Calculated properties

formula, space group, case, method, γ_surf [J m⁻²]
KC2O2N5, P21/c, (10-3) surface, r2SCAN, 0.08
Sc10Al4O3, I4/mmm, (001) surface plane, r2SCAN, 0.77